| crystal | symmetry | method | result |
|---|---|---|---|
| Ta4Se3S3 | Pm | DFT-r2SCAN | mean distance from Ta to its 6 nearest neighbours 2.597 Å |
| tantalum niobium tin oxide TaNbSnO₆ | C2 | DFT-HSE06 | mean distance from Ta to its 6 nearest neighbours 2.000 Å; mean distance from Nb to its 6 nearest neighbours 2.004 Å |
| GdTaO4 | P2/c | DFT-PBEsol | mean distance from Ta to its 6 nearest neighbours 2.019 Å |
| ordered ScTa₀.₂₅Nb₀.₇₅O₄ | C2 | DFT-r2SCAN | mean distance from Ta to its 6 nearest neighbours 2.013 Å; mean distance from Nb to its 6 nearest neighbours 2.018 Å |
| ordered TaMoS₃.₅Se₀.₅ | Cm | r2SCAN+D3(BJ) | mean distance from Ta to its 6 nearest neighbours 2.457 Å |
| ordered Ta₀.₅Nb₀.₅MoS₃.₅Se₀.₅ | Cm | r2SCAN+D3(BJ) | mean distance from Ta to its 6 nearest neighbours 2.466 Å; mean distance from Nb to its 6 nearest neighbours 2.453 Å |
| tantalum tin oxide Ta₂SnO₆ | C2/m | DFT-HSE06 | mean distance from Ta to its 6 nearest neighbours 2.014 Å |
| M'-type LuTaO₄ | - | DFT-r2SCAN | mean distance from Ta to its 6 nearest neighbours 2.020 Å |
| Ta2VO6 | C2/m | DFT-HSE06 | mean distance from Ta to its 6 nearest neighbours 2.012 Å |
| Zr₄HfTaMo₂C₈ | C2/m | DFT-r2SCAN | mean distance from Ta to its 6 nearest neighbours 2.240 Å; mean distance from Hf to its 6 nearest neighbours 2.272 Å |
| Ta5Nb3N8 | Amm2 | DFT-r2SCAN | mean distance from Ta to its 6 nearest neighbours 2.207 Å |